| formula | case | functional | remark | initial-state oxygen 1s core-electron binding energy minus its mean value in the film without defects [eV] | initial-state oxygen 1s core-electron binding energy minus that of the same atom without the defect [eV] |
|---|---|---|---|---|---|
| InGaZnO4 quenched into the amorphous state at 270 K ps⁻¹ | O atom (bonded to 1 In, 1 Ga and 1 Zn; 3.85 Å from the defect) at an O vacancy holding one H (charge -1; as H on metal; the missing O was bonded to 1 In and 2 Ga; nearest metals Ga at 1.7 Å, Ga at 1.8 Å, In at 2.5 Å, Ga at 3.4 Å and Zn at 3.4 Å) | r²SCAN | not checked against measurements; a learned potential made the glass; metals trap two of the electrons, and in HSE06 such forms are almost never as stable as charge +1; includes a lasting rearrangement of the glass; without the cell's charged background, about 0.2 eV higher per unit of positive charge; with the core hole its sign may differ | -0.41 | -0.28 |